Calculated properties

Calculations on a surface Ru atom (bonded to 9 Ru, and to Cl of the adsorbate; 1.2 Å below the adsorbate-free surface's top heavy atom; one of 4 alike) beside reacted WCl6 (split into Cl4W (on O and Ru) and 2 × Cl (on Ru)) on Ru(0001) with a quarter monolayer of atomic oxygen adsorbed at hcp hollows in a (2×2) arrangement (coverage 0.99 per nm²) with r2SCAN on r2SCAN+rVV10 geometries (remark: other products may be lower) yield a ground-state q_Bader(Ru) of 0.09 e, a Bader charge on core-ionised Ru, counting the hole's positive charge of -0.20 e and an initial-state ΔBE(Ru 3d5/2) range across like atoms (max − min) of 0.29 eV.